Task: estimate the ωB97X-D3(BJ) result for gaseous Zr(NMe2)2(OH)2⁺ (doublet, cation of: bis(dimethylamido)dihydroxozirconium).
Answer: ∠O–Zr–O 126 °